Computed values

Formula & Space group & Case & Functional & Remark & Result \\
\hline
monoclinic YGeF7 & P21 & p-type transport & r²SCAN + spin-orbit coupling & The holes are so heavy that they may hop rather than move in bands, which the calculation assumes & thermopower S with 1e+18 carriers/cm³ at 900 K 887 μV K⁻¹; thermopower S with 1e+19 carriers/cm³ at 900 K 689 μV K⁻¹; thermopower S with 1e+20 carriers/cm³ at 900 K 491 μV K⁻¹; thermopower S with 1e+21 carriers/cm³ at 900 K 295 μV K⁻¹ \\
orthorhombic CaPdIn4 intermetallic & Cmcm & - & DFT-r2SCAN & - & a-axis resistivity at 300 K 12 μΩ·cm; ρ (I ∥ b) at 300 K 21 μΩ·cm; c-axis resistivity at 300 K 17 μΩ·cm \\
orthorhombic LiSi2N3 & Cmc21 & p-type transport & r²SCAN + spin-orbit coupling & - & thermopower S with 1e+18 carriers/cm³ at 300 K 694 μV K⁻¹; thermopower S with 1e+19 carriers/cm³ at 300 K 496 μV K⁻¹; thermopower S with 1e+20 carriers/cm³ at 300 K 299 μV K⁻¹; thermopower S with 1e+21 carriers/cm³ at 300 K 113 μV K⁻¹ \\
cubic TiFeRhAl intermetallic & F-43m & p-type transport & r²SCAN + spin-orbit coupling & The undoped crystal's own electrons and holes change the coefficient by 10 μV/K or more up to 10¹⁹ per cm³ at 600 K and up to 10²⁰ at 900 K, and the second set's often at heavier doping and lower temperature too. Those values hang on the gap, and on giving electrons and holes the same relaxation time. HSE06 gives these bands a gap of 1.28 eV & thermopower S with 1e+18 carriers/cm³ at 300 K 483 μV K⁻¹; thermopower S with 1e+19 carriers/cm³ at 300 K 294 μV K⁻¹; thermopower S with 1e+20 carriers/cm³ at 300 K 122 μV K⁻¹; thermopower S with 1e+21 carriers/cm³ at 300 K 30 μV K⁻¹ \\